In the lab, SnO2 (P42/mnm) shows an ionisation energy of 7.9 eV.
Q: What does DFT-PBEsol give for rutile SnO2 (110) (d_slab = 13.5 Å)?
A: The ionization energy is 7.56 eV.

Task: estimate the DFT-PBE result for Ge1 Si4 Sn1 (11-20) (P3m1) (6.1 Å slab, dangling bonds saturated with H).
Answer: ionization energy 4.83 eV

Q: What does DFT-r2SCAN give for a nanosheet of Mo1 Se2 Te2 W1 (remark: doubtful)?
A: The ionization energy is 5.62 eV.

Q: What does DFT-PBE give for Hg2 Se1 Te1 (11-20) (P3m1) (d_slab = 4.6 Å)?
A: The ionization energy is 5.36 eV.

Experimentally, Sn2S3 (Pnma) has an ionisation energy of 4.66 eV (single crystal, 300 K, XPS).
Task: estimate the HSE06@PBE result for ottemannite Sn2S3 (010) (d_slab = 5.7 Å).
Answer: ionization energy 6.41 eV

Q: What does DFT (LDA) give for Al2 Ga2 N3 P1 (11-20) (P3m1) (d_slab = 6.6 Å)?
A: The ionization energy is 5.26 eV.

Q: What does r²SCAN+D3(BJ) give for a nanosheet of Ga2 S1 Se1 (P63mc) (1-layer slab) (remark: doubtful)?
A: The ionization energy is 6.48 eV.

Q: What does PBE+D3(BJ) give for a sheet of CdGeBr6 (R3) (2 layers)?
A: The ionization energy is 6.91 eV.

Measurements on AlAs (F-43m) find an ionisation energy of 6 eV.
Task: estimate the PBE+D3(BJ) result for the (110) surface of zinc-blende AlAs (F-43m) (16.2 Å film).
Answer: ionization energy 5.32 eV

Q: What does HSE06@PBE give for Hf1 O4 Zr1 (010) (Pmmn) (d_slab = 7.1 Å)?
A: The ionization energy is 7.07 eV.

Task: estimate the DFT-PBE result for the (11-20) surface of rhombohedral Sb (R-3m) (6.5 Å film).
Answer: ionization energy 4.58 eV

Q: What does DFT-PBEsol give for O4 Si1 Sn1 (010) (P21212) (d_slab = 9.8 Å)?
A: The ionization energy is 7.14 eV.